Simulation summary

| compound | system | theory | remark | result |
|---|---|---|---|---|
| α-cristobalite SiO2(101) slab terminated by 4.9 single Si–OH groups per nm² of surface | etch step (*O)3Si(NH2) + HCl(g) → (*O)2SiCl(NH2) + *OH (HCl breaking the Si-O back bond), supercell cross-section 1.63 nm² | HSE06-D3(BJ)//r2SCAN+rVV10 | r2SCAN+rVV10 missed its lab check on barriers; a higher saddle may lie on the way; a proton is already shared or passed in the adsorbed state | energy barrier from the adsorbed reactants to the transition state 1.96 eV; overall activation barrier ΔE‡ (largest uphill difference between any state and a subsequent one) 1.96 eV |
| fluorine-passivated Si(100)-2×1 surface with one fluorine atom on each dimer atom | etch step (*O)(*Si)(*SiF)SiF + HF(g) → (*O)(*Si)SiF2 + *SiHF (HF breaking the Si-Si dimer bond; O inserted in one of its back bonds), supercell cross-section 1.18 nm² | r2SCAN+rVV10 | this method missed its lab check on barriers | energy barrier from the adsorbed reactants to the transition state 1.63 eV |